Calculated properties

[r²SCAN+rVV10] lutetium orthotantalate (LuTaO4) [I41/a]: ρ = 9.92 g/cm³, cohesive energy = 7.62 eV atom⁻¹ [measured: LuTaO4 (phase not stated): density = 9.75 g/cm³]
[DFT-r2SCAN] Cs2YCuBr6 [Cm]: ρ = 4.30 g/cm³, cohesive energy = 3.52 eV atom⁻¹
[r²SCAN+rVV10] thorium monoantimonide (ThSb) [Pm-3m]: ρ = 10.23 g/cm³, formation energy with respect to competing phases = 138 meV/atom, cohesive energy = 5.52 eV atom⁻¹, Fermi-level density of states = 0.52 per eV per atom
[DFT-r2SCAN] Hf2SnC MAX phase [P63/mmc]: ρ = 11.69 g/cm³, cohesive energy = 6.73 eV atom⁻¹, Fermi-level density of states = 0.375 per eV per atom [measured: density = 11.8 g/cm³]
[r²SCAN+rVV10] Zn2P3Cl [C2/c]: ρ = 3.77 g/cm³, formation energy with respect to competing phases = 31 meV/atom, cohesive energy = 3.11 eV atom⁻¹
[DFT-r2SCAN] SrPd2P4 [I4/mmm]: ρ = 5.16 g/cm³, formation energy with respect to competing phases = 47 meV/atom, Fermi-level density of states = 0.12 per eV per atom
[r²SCAN+rVV10] SrCa2Sb2 [P-3m1]: ρ = 3.80 g/cm³, formation energy with respect to competing phases = -13 meV/atom, cohesive energy = 3.64 eV atom⁻¹
[DFT-PBEsol] TiPd3Cd2H [P4/mmm]: ρ = 10.06 g/cm³, Fermi-level density of states = 0.49 per eV per atom
[DFT-r2SCAN] BaMg2Ga2N4 [P4/m]: ρ = 5.27 g/cm³, formation energy with respect to competing phases = -22 meV/atom, cohesive energy = 4.16 eV atom⁻¹
[DFT-r2SCAN] tetragonal LaOCl [P4/nmm]: ρ = 5.36 g/cm³, formation energy with respect to competing phases = -206 meV/atom, cohesive energy = 6.20 eV atom⁻¹ [measured: density = 5.41 g/cm³]
[r²SCAN+rVV10] RbLiTlAsO4 [Cmc21]: ρ = 5.53 g/cm³, formation energy with respect to competing phases = 32 meV/atom, cohesive energy = 4.12 eV atom⁻¹
[DFT-r2SCAN] K4B10O15(OH)4 [C2/c]: ρ = 2.34 g/cm³, formation energy with respect to competing phases = -6 meV/atom, cohesive energy = 5.82 eV atom⁻¹